Computed values

- free-standing (100) slab of polar orthorhombic (Pca21) HfO₂ with 6 cation layers, polar axis c, 1×2 cell, bare, doped with 2 La for Hf and 1 O vacancy per 51 Å² cell, dopants in the middle layers: LDA on r2SCAN+rVV10 geometries (remark: not checked against measurements; the doped film is only metastable) La doping energy ΔE with uptake of La₂O₃ (hexagonal) and release of HfO₂ (monoclinic) 0.876 eV per La, absolute change on doping in the vacuum-level difference between the two faces 0.73 eV
- free-standing (100) slab of polar orthorhombic (Pca21) Hf₀.₅Zr₀.₅O₂ with 6 cation layers, polar axis c, Hf and Zr in alternate planes, 1×2 cell, bare, doped with 2 La for Hf and 1 O vacancy per 51 Å² cell, dopants in the second cation layer at the face with the lower vacuum level before doping: one-shot HSE06 on r2SCAN+rVV10 orbitals and geometries (remark: not checked against measurements) La doping energy ΔE with uptake of La₂O₃ (hexagonal) and release of HfO₂ (monoclinic) 0.675 eV per La
- M-phase (P21/c) ZrO₂ (1̄11) film with 6 layers of metal ions and vacuum on both sides, bare, doped with 1 La for Zr and 1 interstitial H per 44 Å² cell, dopants in the second cation layer: r2SCAN on r2SCAN+rVV10 geometries (remark: not checked against measurements) energy to dissolve hexagonal La₂O₃ along with H₂O in the host and precipitate monoclinic ZrO₂ 0.732 eV per La, dopant-induced shift in the vacuum-level step ΔE_vac (dopant side minus far side) 0.61 eV